Simulation summary

Calculations on ordered KTe0.5S1.5 (P2_1/c) with r²SCAN+rVV10 yield a net magnetic moment of 0.00 μB/atom.
Calculations on CdAu4Ge2S7(1 1 -1) (Cc) with r2SCAN yield a surface energy of 0.16 J/m2.
Calculations on Sc17TiIr6O36 (P1) with HSE06 yield a computed band gap of 2.46 eV.
With r²SCAN+rVV10, we obtain for Na2Pb3S4 (R-3m) a volume of 25.0 Å³/atom.